First-principles data

| compound | space group | case | functional | remark | result |
|---|---|---|---|---|---|
| Mg4TeSe2S | P-4m2 | N on S's site | r²SCAN+rVV10 with HSE06 band edges | further charges may be stable | (0/1-) level relative to the valence band maximum 0.62 eV; (0/1-) level's depth below the conduction band minimum 2.25 eV |
| monoclinic ordered Sc0.125Ga0.875N | Cm | vacant nitrogen site (Vac_N), Wyckoff position 2a (0.76, 0, 0.65) | DD-RSH-CAM | further charges may be stable | (3+/2+) level relative to the valence band maximum 0.76 eV; (3+/2+) level's depth below the conduction band minimum 3.00 eV; (2+/1+) level relative to the valence band maximum 1.09 eV; (2+/1+) level's depth below the conduction band minimum 2.68 eV; (1+/0) level relative to the valence band maximum 3.37 eV; (1+/0) level's depth below the conduction band minimum 0.40 eV |